First-principles data

compound; space group; case; method; remark; result; experimental value
AlGeSb; P-3m1; -; BLYP; -; D(E) averaged from about 0.2 eV below to about 0.2 eV above E_F 0.098 states/eV per atom; -
Si2SnGe; C2/m; -; r²SCAN; doubtful: a label or description may not fit the structure that was computed; calculated electronic band gap 0.00 eV; -
ZnO (zinc monoxide); -; under biaxial strain of +2.4% in the (10-10) plane, other dimensions fixed; r²SCAN; -; calculated electronic band gap 1.10 eV; unstrained ZnO (adamantine, P63mc): band gap = 3.3 eV (300 K)
Ta2Mn2Cr3Ru; Pmmm; -; GGA-PBEsol; doubtful; bulk modulus K 201 GPa; -
Sr8AgN4; R-3m; -; PET-OMAD-S (machine-learned potential); -; bulk modulus K 24 GPa; -
La4Pt2Pd2As3P; C2; biaxial ε_∥ = +2%, (001) plane; GGA-PBEsol; -; volume 21.9 Å^3/atom; -
BeZnSeTe; Pmm2; biaxial ε_∥ = -3%, (010) plane; r²SCAN; -; "lowest zone-center optical phonon frequency (negative if imaginary) 84.40 cm-1; ε_∞ (isotropic average) 6.824; direction-averaged n(0) 2.612"; -
K2BaSiSe4; I-42m; -; PBEsol+D3; -; calculated minimum direct energy gap 2.557 eV; -
Co3Mn; P-6m2; -; GGA-PBEsol; doubtful; volume 10.1 Å^3/atom; -
In3GaAl2N6; Pm; Pm-type order, 38% pairs of dissimilar atoms; GGA-PBEsol; -; volume 12.9 Å^3/atom; -
Ni6Ga2In; C2/m; -; GGA-PBEsol; -; D(E) averaged from about 0.2 eV below to about 0.2 eV above E_F 0.815 states/eV per atom; -
SrTiSb2; R-3m; -; BLYP; -; "D(E) averaged from about 0.2 eV below to about 0.2 eV above E_F 0.369 states/eV per atom; average Fermi velocity 3.570 10⁵ m/s"; -